Calculated properties

Calculations on Pd2Se3 (Pmmn, no. 59) with r²SCAN+rVV10 yield a ΔHf of -0.31 eV/atom. Calculations on LiAs3O8 (C2/m, no. 12) with r²SCAN+rVV10 yield a ΔHf of -1.45 eV/atom. Calculations on thallium bismuth ditelluride (R-3m, no. 166) (spin-unpolarized) with r²SCAN+rVV10 yield a bulk modulus of 35 GPa. Calculations on KWO3 (P6_3/mmc, no. 194) with r2SCAN yield an atomic volume of 13.0 Å^3/atom.